Simulation summary

compound & symmetry & functional & result \\
\hline
ZnInAlSe$_{4}$ & I-4 & DFT (r2SCAN) & hydrostatic piezoelectric coefficient 0.0 pC/N; largest piezoelectric shear coefficient 7.3 pC/N; largest coupling of a shear thickness vibration 1.2 % \\
chalcopyrite GaAlAs$_{2}$ & - & r2SCAN+rVV10 & hydrostatic piezoelectric coefficient 0.0 pC/N; largest piezoelectric shear coefficient 2.1 pC/N; largest coupling of a shear thickness vibration 0.2 % \\
Cd$_{3}$BeSe$_{4}$ & P-43m & DFT (r2SCAN) & hydrostatic piezoelectric coefficient 0.0 pC/N; largest piezoelectric shear coefficient 3.77 pC/N; largest coupling of a shear thickness vibration 0.5 % \\
Mg$_{3}$Si$_{9}$B$_{36}$C & R3m & DFT (r2SCAN) & hydrostatic piezoelectric coefficient 2.6 pC/N; least principal strain coefficient in a field along the polar axis -0.3 pC/N; largest piezoelectric shear coefficient 2.7 pC/N; largest coupling of a shear thickness vibration 0.7 % \\
Na2HgGeO4 & I-4 & DFT (r2SCAN) & hydrostatic piezoelectric coefficient 0.0 pC/N; largest piezoelectric shear coefficient 41.4 pC/N; largest coupling of a shear thickness vibration 22.8 % \\
Sr-åkermanite (Sr$_{2}$MgSi$_{2}$O$_{7}$) & - & DFT (r2SCAN) & hydrostatic piezoelectric coefficient 0.0 pC/N; largest piezoelectric shear coefficient 2.6 pC/N; largest coupling of a shear thickness vibration 0.1 % \\
Cs$_{3}$VF$_{8}$ & P6$_{3}$mc & r2SCAN+U & hydrostatic piezoelectric coefficient 1.6 pC/N; least principal strain coefficient in a field along the polar axis -4.2 pC/N; largest piezoelectric shear coefficient 12.9 pC/N; largest coupling of a shear thickness vibration 3.0 % \\
CdZn$_{2}$Te$_{3}$ & Cc & DFT (r2SCAN) & hydrostatic piezoelectric coefficient 0.117 pC/N; largest piezoelectric shear coefficient 1.4 pC/N; largest coupling of a shear thickness vibration 0.1 % \\
LaYO$_{2}$(O$_{2}$) & Cm & DFT (r2SCAN) & hydrostatic piezoelectric coefficient 0.83 pC/N; largest piezoelectric shear coefficient 5.9 pC/N; largest coupling of a shear thickness vibration 0.9 % \\
NaLi2ErI6 & C2 & r2SCAN+rVV10 & hydrostatic piezoelectric coefficient 0.3 pC/N; least principal strain coefficient in a field along the polar axis -3.6 pC/N; largest piezoelectric shear coefficient 7.6 pC/N; largest coupling of a shear thickness vibration 0.5 % \\
Li$_{11}$TiBi$_{5}$ & Cm & DFT (r2SCAN) & hydrostatic piezoelectric coefficient 4.0 pC/N; largest piezoelectric shear coefficient 12.2 pC/N; largest coupling of a shear thickness vibration 1.3 % \\
ZnTe & - & DFT (r2SCAN) & hydrostatic piezoelectric coefficient 0.0 pC/N; largest piezoelectric shear coefficient 2.9 pC/N; largest coupling of a shear thickness vibration 0.3 % \\